Computed values

crystal  symmetry  case  method  remark  result
tetragonal perovskite BaTiO$_{3}$  -  point defect Zn$_{Ba}$  HSE06  the perfect host is probably unstable at 0 K; a charge may not be stable; the carriers may be the host's own; the host's gap is unsure  transition level above valence band (+4/+3) 0.20 eV; transition level below conduction band (+4/+3) 3.17 eV
monoclinic ZrO2  P21/c  Cr on Zr's site, net spin 3 μB at charge -1 and 4 μB at charge -2  r2SCAN  this method missed its lab check  transition level above valence band (-1/-2) 3.97 eV; transition level below conduction band (-1/-2) 0.18 eV
4H-SiC  -  point defect Pt$_{Si}$, substitutional site 2b, coordination number 4 with C ligands, mean bond length at the site 1.89 Å  HSE06  spin-orbit coupling matters here, and is left out; less sure for a partly filled d or f shell; the host's gap may be too narrow  transition level above valence band (-1/-2) 2.66 eV; transition level below conduction band (-1/-2) 0.48 eV
trigonal Te  -  point defect Mo$_{i}$  HSE06  an unsure finite-size correction; a lower state may be missing; spin-orbit coupling matters here, and is left out; less sure for a partly filled d or f shell; a charge may not be stable; this method missed its lab check  transition level above valence band (+2/+1) 0.24 eV; transition level below conduction band (+2/+1) 0.48 eV; transition level above valence band (+1/0) 0.36 eV; transition level below conduction band (+1/0) 0.36 eV; transition level above valence band (0/-2) 0.70 eV; transition level below conduction band (0/-2) 0.02 eV
F replacing one P atom in isolated phosphorene  -  -  HSE06  such values missed their lab check  transition level above valence band (0/-1) 1.73 eV; transition level below conduction band (0/-1) -0.13 eV; transition level relative to the vacuum level (0/-1) -3.73 eV
zinc indium gallium oxide (ZnInGaO$_{4}$)  R3m  point defect Ag$_{In}$  HSE06  less sure for a partly filled d or f shell; the host's gap may be too narrow  transition level above valence band (+1/0) 0.78 eV; transition level below conduction band (+1/0) 2.26 eV; transition level above valence band (0/-1) 1.79 eV; transition level below conduction band (0/-1) 1.24 eV; transition level above valence band (-1/-2) 2.71 eV; transition level below conduction band (-1/-2) 0.33 eV
Si$_{2}$N$_{2}$O  Cmc2$_{1}$  point defect V$_{O}$, total magnetization (μB): 1 for q = -1, 0 for q = -2  HSE06  -  transition level above valence band (-1/-2) 6.23 eV; transition level below conduction band (-1/-2) 0.36 eV
2H-MoSe2  P63/mmc  Re on Mo's site  r²SCAN+rVV10 with HSE06 band edges  spin-orbit coupling matters here, and is left out; less sure for a partly filled d or f shell  transition level above valence band (+1/0) 1.05 eV; transition level below conduction band (+1/0) 0.34 eV
α-Si3N4  P31c  Pd on Si's site, on the 6c site with 4 N neighbours at a mean 1.74 Å  DD-RSH-CAM  less sure for a partly filled d or f shell; a charge may not be stable; the carriers may be the host's own  transition level above valence band (+2/+1) 0.14 eV; transition level below conduction band (+2/+1) 7.11 eV
Nb on Mo's site beside N on S's site in free-standing monolayer 2H-MoS2  -  -  HSE06  a charge is only barely stable; such values missed their lab check  transition level above valence band (-1/-2) 2.13 eV; transition level below conduction band (-1/-2) 0.09 eV; transition level relative to the vacuum level (-1/-2) -4.24 eV
rhombohedral LiNbO$_{3}$  R3c  point defect Mo$_{Nb}$  r²SCAN with HSE06 band edges  less sure for a partly filled d or f shell; a charge may not be stable; the host's gap is unsure  transition level above valence band (+1/0) 3.73 eV; transition level below conduction band (+1/0) 1.30 eV; transition level above valence band (0/-1) 3.90 eV; transition level below conduction band (0/-1) 1.13 eV; transition level above valence band (-1/-2) 4.05 eV; transition level below conduction band (-1/-2) 0.98 eV
single interstitial Ga atom in a-Si$_{2}$N$_{2}$O  -  lowest-energy site per supercell, averaged over supercells  HSE06 on r²SCAN geometries  not checked against measurements; a learned potential made the glass; the guest binds to a flaw of the glass in some cells; an electronic state is unsure  transition level above valence band (+1/0) 2.93 eV
substrate-free 1L 1T-SnS$_{2}$ containing an intralayer C interstitial  -  -  dielectric-dependent range-separated hybrid r²SCAN  the same atoms are lower as another defect; a charge is only barely stable; such values missed their lab check  transition level above valence band (-1/-2) 3.51 eV; transition level below conduction band (-1/-2) 0.08 eV; transition level relative to the vacuum level (-1/-2) -4.52 eV
hafnium atom replacing tungsten next to a missing sulfur atom in a free-standing 2H-WS$_{2}$ monolayer  -  -  rev-vdW-DF2  such values missed their lab check  transition level above valence band (0/-1) 0.57 eV; transition level below conduction band (0/-1) 1.29 eV; transition level relative to the vacuum level (0/-1) -5.36 eV; transition level above valence band (-1/-2) 1.62 eV; transition level below conduction band (-1/-2) 0.24 eV; transition level relative to the vacuum level (-1/-2) -4.31 eV
quartz (SiO$_{2}$)  P3$_{2}$21  point defect Be$_{Si}$, total magnetization (μB): 1 for q = -1, 0 for q = -2  DD-r²SCAN  -  transition level above valence band (-1/-2) 5.23 eV; transition level below conduction band (-1/-2) 5.35 eV
an extra Bi atom in amorphous Al2O3  -  mean over cells' lowest sites  HSE06 on r²SCAN geometries  not checked against measurements; a learned potential made the glass  transition level above valence band (+3/+1) 2.66 eV; transition level above valence band (+1/0) 3.85 eV; transition level above valence band (0/-1) 3.86 eV